- CHC adlayer on Al-terminated D0₂₃ ZrAl₃(110), 1.47 nm² cell: r²SCAN+rVV10//rev-vdW-DF2 (remark: not checked against measurements; the surface itself rearranges) average formation energy per adsorbed species at 5.4 per square nanometre, relative to CH₄ and H₂ in the gas phase 3.31 eV, average formation energy per adsorbed species at 6.8 per square nanometre, relative to CH₄ and H₂ in the gas phase 3.40 eV, average formation energy per adsorbed species at 8.2 per square nanometre, relative to CH₄ and H₂ in the gas phase 3.55 eV, average formation energy per adsorbed species at 11.6 per square nanometre, relative to CH₄ and H₂ in the gas phase 3.76 eV